With OFR2, we obtain for the (010) surface of Au2SnBi2 in P21/m (8.6 Å film) a WF of 4.09 eV.

Calculations on the (10-10) surface of Ba2CuZn in P63/mmc (7.7 Å film) with DFT-HSE06 (remark: doubtful: the k-mesh, or the interpolation on it, may be too coarse) yield a WF of 2.61 eV.

Calculations on the (11-20) surface of AuAg in P-6m2 (4.3 Å film) with DFT-r2SCAN (remark: doubtful) yield a WF of 4.90 eV.

Calculations on the (100) surface of Np2Rh2In in P4/mbm (3.7 Å film) with DFT-r2SCAN yield a WF of 2.80 eV.